Computed values

Calculations on YMg4Co in Pmma with r2SCAN yield a volume dependence of the magnetic moment, ∂ln m/∂ln V of 1.14 and an incompressibility K of 49.1 GPa.

Calculations on the Ti-V-Mo-Ga compound TiVMoGa in F-43m, cubic with r2SCAN yield a volume dependence of the magnetic moment, ∂ln m/∂ln V of 4.50 and an incompressibility K of 161 GPa.

With r2SCAN, we obtain for Ca3Mn2N4 (calcium manganese nitride) in C2/m, monoclinic a volume dependence of the magnetic moment, ∂ln m/∂ln V of 0.68 and an incompressibility K of 94.2 GPa.

Calculations on Heusler Rh2HfAl with r2SCAN yield a volume dependence of the magnetic moment, ∂ln m/∂ln V of 9.90 and an incompressibility K of 202 GPa.

Calculations on the La-Y-Sn compound La3YSn2 in Ibam, orthorhombic with r2SCAN yield a volume dependence of the magnetic moment, ∂ln m/∂ln V of 0.67 and an incompressibility K of 47.0 GPa.

Calculations on NiRhO2 in R-3m with r²SCAN+U yield a volume dependence of the magnetic moment, ∂ln m/∂ln V of 1.10 and an incompressibility K of 155 GPa.

Calculations on the Ti-Mn compound TiMn2 in P63/mmc, hexagonal with r2SCAN yield a volume dependence of the magnetic moment, ∂ln m/∂ln V of 1.83 and an incompressibility K of 86.4 GPa.

Calculations on the Ba-Sr-Ca compound Ba6Sr3Ca2 in C2/m, monoclinic with r2SCAN yield a volume dependence of the magnetic moment, ∂ln m/∂ln V of 0.04 and an incompressibility K of 9.7 GPa.